Calculations on B substituting for Al neighboring Sc substituting for Al in AlN (lowest-energy structure taken separately for each charge) with HSE (remark: its two charges lie on unlike sites or axes; not checked against measurements) yield a defect level E(+1/0) − E_v, hydrostatic strain with ΔV/V₀ = -1.5% of 0.700 eV, a defect level E(+1/0) − E_v, hydrostatic strain with ΔV/V₀ = +1.5% of 0.944 eV, a thermodynamic transition level ε(+1/0) relative to the valence band maximum under -2% biaxial strain in the (001) plane of 0.751 eV, a thermodynamic transition level ε(+1/0) relative to the valence band maximum under +2% biaxial strain in the (001) plane of 0.910 eV, a CTL (+1/0) from the valence band edge at -1% strain, [100] uniaxial loading, most favourable orientation of 0.872 eV and a CTL (+1/0) from the valence band edge at +1% strain, [100] uniaxial loading, most favourable orientation of 0.856 eV.